DFT results

Calculations on a two-dimensional (2D) nanosheet of Cr3S4 with RPBE yield a density of states within about 0.2 eV of the Fermi level of 0.580 states/eV per atom, a spin polarisation near the Fermi level of 62.91 % and a largest spin moment on one atom of 3.217 μB. With TPSS, we obtain for rock salt vanadium mononitride a density of states within about 0.2 eV of the Fermi level of 0.808 states/eV per atom and a mean Fermi velocity of 4.377 10⁵ m/s. With PET-MAD-S 1.6 (machine-learned potential), we obtain for LaSe in Fm-3m (on the lattice of LaTe) a bulk modulus of 34 GPa. In the lab, unstrained LaSe (Fm-3m) shows a bulk modulus of 74 GPa. With r2SCAN, we obtain for V3Mn in Cmmm (+2.4% uniaxial strain parallel to [001]) a density of states within about 0.2 eV of the Fermi level of 0.966 states/eV per atom. With r2SCAN, we obtain for Hf6ZrN7 in C2/m a shortest distance from Hf to its first shell of neighbours of 2.226 Å and a longest distance from Hf to its first shell of neighbours of 2.277 Å. With PBEsol, we obtain for In2Ga3AlP6 in Cm (-1.5% uniaxial strain parallel to [010]) a lattice constant a of 14.71 Å, a lattice constant b of 3.875 Å, a lattice constant c of 9.460 Å, a density of 4.167 g/cm³, a mean distance to the nearest neighbour of 2.382 Å and a shortest distance from In to its first shell of neighbours of 2.500 Å. Calculations on Rb5Fe3O6 in I-42d with PBE+U yield a largest spin moment on one atom of 4.120 μB. With PBEsol, we obtain for ZrMn6Al3As3 in P-6m2 ((0001)-plane biaxial strain: +3%) a computed band gap of 0.00 eV. With PBE, we obtain for M'-yttrium orthotantalate (+1.6% (001) biaxial strain, out-of-plane dimension fixed) a lowest optical phonon at the zone centre (negative if imaginary) of 84.67 cm⁻¹, a mean electronic relative permittivity of 4.584 and a long-wavelength refractive index (mean over directions) of 2.141. With SevenNet-l3i5 (machine-learned potential), we obtain for Pt4Bi7Sb in R3 (+5.4% shear deformation between [1-100] and [11-20]) an energy relative to the unstrained cell of 3.235 meV/atom and a shear stress of 0.733 GPa. With PBEsol, we obtain for TaMo in R-3m a volume of 16.9 Å³/atom. Calculations on MgSnN2 in P3m1 with PET-MAD-S 1.6 (machine-learned potential) (remark: without LO-TO splitting) yield a highest zone-center phonon of 685 cm-1. With LDA, we obtain for CSi2O6 in C222 an electron effective mass of 0.55 m_e. Calculations on NiCo3Si8 in Cmmm (+1.6% (010) biaxial strain, out-of-plane dimension fixed) with CHGNet 0.3.0 (machine-learned potential) yield an energy relative to the unstrained cell of 6.844 meV/atom and a mean in-plane stress, positive in tension of 5.223 GPa. With LDA, we obtain for Li2TaBiN4 in C2/m a mean distance from the Bi site to its 6 nearest neighbours of 2.255 Å. Calculations on NaLiBi2O6 in R3 with PBEsol (remark: doubtful) yield a hole mass (harmonic mean over directions) of 6.401 m_e. Calculations on AlScN2 in P3m1 with vdW-DF2 yield a computed smallest direct gap of 1.820 eV. Calculations on CrWN2 in P-6m2 ((0001)-plane biaxial strain: -1.5%) with PBEsol yield a magnetic moment of 0.02 μB/atom. With WC, we obtain for ZrWTe8 in P422 (remark: doubtful: it includes the strain energy of another functional's geometry) a formation energy of -0.28 eV/atom. Calculations on Sn6SSe5 in P2/m with PBE yield a formation energy of -0.43 eV/atom. Calculations on NbSi2C3 in P3m1 with rVV10 yield a density of states within about 0.2 eV of the Fermi level of 0.377 states/eV per atom. Calculations on ZnTaSbO6 in F-43m with HSE03 yield a computed smallest direct gap of 0.510 eV. Calculations on Zr5C2N3 in R-3m (lattice parameters set to Nb5C2N3 values) with PBEsol yield a computed band gap of 0.00 eV. Calculations on Cd5HgZn2Se8 in P3m1 with SevenNet-l3i5+D3(BJ) (machine-learned potential) yield a formation energy of -0.51 eV/atom.